Simulation summary

PBEsol on r2SCAN+rVV10 geometries predicts that a zero-bias MIM junction of FE Hf0.5Zr0.5O2(111) (Pca2_1) with Ru(0001) on both sides (t_FE = 6 cation layers, ordered cations, hcp-Ru strained to the FE lattice, abrupt monodomain model, P vs. cubic fluorite, 1/2 extra H per outermost cation at the FE/top electrode interface, P_up state) (remark: not checked against measurements) has an internal electric field along the film normal (positive along the polarization) of 0.5 MV/cm.